Computed values

formula	symmetry	system	functional	remark	result
VBaN3	Cmcm, No. 63	at 4 GPa	DFT-r2SCAN	-	lowest optical phonon at the zone centre (negative if imaginary) -392.3 cm⁻¹
W4Ti	R-3m, No. 166	on the lattice of TiTa4	PET-OMat-S (machine-learned potential)	-	lowest optical phonon at the zone centre (negative if imaginary) 129.5 cm⁻¹
rock-salt titanium carbide	Fm-3m, No. 225	+0.5% uniaxial strain along [110]	DFT (LDA)	-	lowest optical phonon at the zone centre (negative if imaginary) 544.6 cm⁻¹
ordered SnS0.25Te0.75	R-3m, No. 166	+2% uniaxial strain along [11-20]	DFT (LDA)	doubtful: differences from other cells or methods may come from unequal k-meshes, smearings or other settings	lowest optical phonon at the zone centre (negative if imaginary) -60.68 cm⁻¹
AlB2-type magnesium diboride	-	+3% shear strain between [1-100] and [11-20]	DFT-HSE06	-	lowest optical phonon at the zone centre (negative if imaginary) 329.2 cm⁻¹
chalcopyrite magnesium silicon phosphide	I-42d, No. 122	-	DFT-r2SCAN	-	lowest optical phonon at the zone centre (negative if imaginary) 133.2 cm⁻¹; mean lattice thermal conductivity at 300 K 27.28 W/(m K); lattice thermal conductivity across the c axis at 300 K 27.43 W/(m K); lattice thermal conductivity along the c axis at 300 K 26.96 W/(m K); mean lattice thermal conductivity at 300 K with a single isotope of each element 27.94 W/(m K)
FeIr7	Fm-3m	at 20 GPa	HISS	not the ground state	lowest optical phonon at the zone centre (negative if imaginary) 113.0 cm⁻¹
ordered Si0.25Ge0.75	R3m, No. 160	-3% biaxial strain in the (0001) plane	DFT-PBEsol	-	lowest optical phonon at the zone centre (negative if imaginary) 52.54 cm⁻¹
Cd4MgS4Se	R3m	-	DFT-PBEsol	-	lowest optical phonon at the zone centre (negative if imaginary) 28.23 cm⁻¹
SnInNiPd	F-43m, No. 216	-	SevenNet-0 (machine-learned potential)	-	lowest optical phonon at the zone centre (negative if imaginary) -39.66 cm⁻¹
α-MoO3	Pnma	-	rVV10	-	lowest optical phonon at the zone centre (negative if imaginary) 48.98 cm⁻¹
CuPd2Pt3	P-3m1, No. 164	-	PET-OMAD-S (machine-learned potential)	-	lowest optical phonon at the zone centre (negative if imaginary) 38.28 cm⁻¹
Zn3Be2S4Se	I-4m2, No. 119	-	DFT-r2SCAN	-	lowest optical phonon at the zone centre (negative if imaginary) 73.97 cm⁻¹; mean electronic relative permittivity 5.372; long-wavelength refractive index (mean over directions) 2.318; birefringence (extraordinary less ordinary index) 0.017
HgCuAgSiS4	I-4, No. 82	-	DFT-r2SCAN	-	lowest optical phonon at the zone centre (negative if imaginary) 32.36 cm⁻¹; mean lattice thermal conductivity at 300 K 0.922 W/(m K); lattice thermal conductivity across the c axis at 300 K 1.061 W/(m K); mean lattice thermal conductivity at 300 K with a single isotope of each element 0.923 W/(m K)
SnCa3Sr3S8	R-3m, No. 166	-	DFT-r2SCAN	-	lowest optical phonon at the zone centre (negative if imaginary) 73.41 cm⁻¹; mean electronic relative permittivity 4.510; long-wavelength refractive index (mean over directions) 2.124
CdAg2SiSe3Te	Cm, No. 8	-	DFT-PBEsol	-	lowest optical phonon at the zone centre (negative if imaginary) 25.11 cm⁻¹
stannite copper cadmium germanium selenide	I-42m, No. 121	-	DFT-r2SCAN	-	lowest optical phonon at the zone centre (negative if imaginary) 46.82 cm⁻¹
Li2PbGeS4	I-42m	on the lattice of Li2PbGeSe4	DFT-r2SCAN	-	lowest optical phonon at the zone centre (negative if imaginary) -79.28 cm⁻¹; mean electronic relative permittivity 6.354; long-wavelength refractive index (mean over directions) 2.521; birefringence (extraordinary less ordinary index) 0.091
ordered In1.5Ga0.5O3	Cmc21, No. 36	at 12 GPa	DFT-PBEsol	-	lowest optical phonon at the zone centre (negative if imaginary) 73.10 cm⁻¹
NiAuIn	F-43m	-	PET-OMat-S (machine-learned potential)	-	lowest optical phonon at the zone centre (negative if imaginary) 108.8 cm⁻¹
c-boron nitride	-	+2.4% uniaxial strain along [001]	AM05	-	lowest optical phonon at the zone centre (negative if imaginary) 1020 cm⁻¹
TaWGe	P4/nmm	-	DFT-HSE06	-	lowest optical phonon at the zone centre (negative if imaginary) 79.32 cm⁻¹
Zn2Mg2Sr	C2/m, No. 12	-	DFT-r2SCAN	-	lowest optical phonon at the zone centre (negative if imaginary) 81.66 cm⁻¹
Pt2Mo-type Ni2Mo	-	-4.5% biaxial strain in the (001) plane, other dimensions held	DFT-r2SCAN	-	lowest optical phonon at the zone centre (negative if imaginary) 189.4 cm⁻¹
PbMgK2Te4	I-42m, No. 121	-	DFT-PBEsol	-	lowest optical phonon at the zone centre (negative if imaginary) 29.42 cm⁻¹
BClBrI	P21/m, No. 11	at 2 GPa	r2SCAN+D3(BJ)	-	lowest optical phonon at the zone centre (negative if imaginary) 35.63 cm⁻¹
Pb3S2Se	Cmcm	-	DFT-PBEsol	-	lowest optical phonon at the zone centre (negative if imaginary) 31.00 cm⁻¹
Hg7Se6Te	R3m, No. 160	at 1.5 GPa	DFT-r2SCAN	-	lowest optical phonon at the zone centre (negative if imaginary) 11.39 cm⁻¹
Sn4SSeTe2	R3m, No. 160	-	DFT-r2SCAN	-	lowest optical phonon at the zone centre (negative if imaginary) 29.19 cm⁻¹
ZnCd2BeS4	R3m, No. 160	-	DFT-r2SCAN	-	lowest optical phonon at the zone centre (negative if imaginary) 32.27 cm⁻¹; mean lattice thermal conductivity at 300 K 3.000 W/(m K); lattice thermal conductivity across the c axis at 300 K 3.479 W/(m K); mean lattice thermal conductivity at 300 K with a single isotope of each element 3.074 W/(m K)
Zr4GeSi	I422	-3% biaxial strain in the (100) plane	MACE-MPA-0 (machine-learned potential)	-	lowest optical phonon at the zone centre (negative if imaginary) 110.2 cm⁻¹
AuPdSn	F-43m	-	PET-OMAD-S (machine-learned potential)	-	lowest optical phonon at the zone centre (negative if imaginary) 110.3 cm⁻¹